[PET-OMAD-S+D3(BJ) (machine-learned potential)] ordered GaSb0.875P0.125 in F-43m: isotropic average of the lattice thermal conductivity tensor at 300 K = 15.29 W m-1 K-1, lattice thermal conductivity (κxx + κyy + κzz)/3 at 300 K with one isotope per element = 15.51 W m-1 K-1
[PET-OMat-S+D3(BJ) (machine-learned potential)] ordered Al0.5Ga0.5P in P-4m2, (1+1) SL: isotropic average of the lattice thermal conductivity tensor at 300 K = 49.12 W m-1 K-1, phonon thermal conductivity κph in the plane normal to c at 300 K = 52.26 W m-1 K-1, c-axis component of the lattice thermal conductivity tensor at 300 K = 42.85 W m-1 K-1, lattice thermal conductivity (κxx + κyy + κzz)/3 at 300 K with one isotope per element = 50.35 W m-1 K-1
[PET-OMat-S (machine-learned potential)] rubidium yttrium sulfide RbYS2 in P6_3/mmc: isotropic average of the lattice thermal conductivity tensor at 300 K = 3.506 W m-1 K-1, phonon thermal conductivity κph in the plane normal to c at 300 K = 4.306 W m-1 K-1, c-axis component of the lattice thermal conductivity tensor at 300 K = 1.906 W m-1 K-1, lattice thermal conductivity (κxx + κyy + κzz)/3 at 300 K with one isotope per element = 3.533 W m-1 K-1
[r2SCAN+D3(BJ)] 1T-hafnium(IV) sulfide in P-3m1: isotropic average of the lattice thermal conductivity tensor at 300 K = 13.07 W m-1 K-1, phonon thermal conductivity κph in the plane normal to c at 300 K = 18.21 W m-1 K-1, lattice thermal conductivity (κxx + κyy + κzz)/3 at 300 K with one isotope per element = 13.16 W m-1 K-1
[r2SCAN] ZrSnO4 in P-421m, 2 + 2 superlattice: isotropic average of the lattice thermal conductivity tensor at 300 K = 19.95 W m-1 K-1, phonon thermal conductivity κph in the plane normal to c at 300 K = 18.57 W m-1 K-1, c-axis component of the lattice thermal conductivity tensor at 300 K = 22.70 W m-1 K-1, lattice thermal conductivity (κxx + κyy + κzz)/3 at 300 K with one isotope per element = 20.40 W m-1 K-1
[r2SCAN] Ag2SiSe2Te in Cmc2_1 (remark: doubtful): isotropic average of the lattice thermal conductivity tensor at 300 K = 0.492 W m-1 K-1, lattice thermal conductivity (κxx + κyy + κzz)/3 at 300 K with one isotope per element = 0.496 W m-1 K-1
[PET-MAD-S 1.6 (machine-learned potential)] GaAl2PAs2 in I-4m2, uniaxial strain ∥ [001]: +2%: isotropic average of the lattice thermal conductivity tensor at 300 K = 33.80 W m-1 K-1, phonon thermal conductivity κph in the plane normal to c at 300 K = 38.10 W m-1 K-1, lattice thermal conductivity (κxx + κyy + κzz)/3 at 300 K with one isotope per element = 34.27 W m-1 K-1
[r2SCAN] silver aluminium oxide in P6_3/mmc: isotropic average of the lattice thermal conductivity tensor at 300 K = 43.65 W m-1 K-1, phonon thermal conductivity κph in the plane normal to c at 300 K = 46.88 W m-1 K-1, c-axis component of the lattice thermal conductivity tensor at 300 K = 37.19 W m-1 K-1, lattice thermal conductivity (κxx + κyy + κzz)/3 at 300 K with one isotope per element = 44.22 W m-1 K-1